Q: What does LDA give for Ge3Si (Pmma) (+3% biaxial strain in the (010) plane)?
A: The energy relative to the unstrained cell is 20.40 meV/atom and the mean in-plane stress, positive in tension is 4.866 GPa.

Q: What does SevenNet-l3i5 (machine-learned potential) give for Ta6C5 (C2/m) (biaxial ε∥ = -2%, (001) plane)?
A: The energy relative to the unstrained cell is 10.25 meV/atom and the mean in-plane stress, positive in tension is -6.877 GPa.

Q: What does r2SCAN give for Ra2AsI (R-3m) (-1% strain applied along the [11-20] axis)?
A: The energy relative to the unstrained cell is 0.471 meV/atom and the uniaxial stress, positive in tension is -0.328 GPa.

Task: estimate the rVV10 result for Mg2Al2Te4Se (P-3m1) (uniaxially strained by +1% along [1-100], zero transverse strain).
Answer: energy relative to the unstrained cell 0.611 meV/atom and uniaxial stress, positive in tension 0.663 GPa

Task: estimate the LDA result for MgTe (F-43m) (+1.6% biaxial strain in the (001) plane).
Answer: energy relative to the unstrained cell 1.667 meV/atom and mean in-plane stress, positive in tension 0.523 GPa

Q: What does optB88-vdW give for MgCu2SiSe4 (Pmn21) ([010]–[100] shear strain: +4.5%)?
A: The energy relative to the unstrained cell is 2.764 meV/atom and the shear stress is 0.848 GPa.

Q: What does PET-OMat-S (machine-learned potential) give for ordered ZnS0.5Te0.5 (P3m1) (biaxial ε∥ = +2.4%, (11-20) plane)?
A: The energy relative to the unstrained cell is 8.438 meV/atom and the mean in-plane stress, positive in tension is 2.259 GPa.

Q: What does PET-OMAD-S (machine-learned potential) give for LuMgNO (P4/mmm) (biaxial ε∥ = +3%, (110) plane)?
A: The energy relative to the unstrained cell is 20.34 meV/atom and the mean in-plane stress, positive in tension is 8.553 GPa.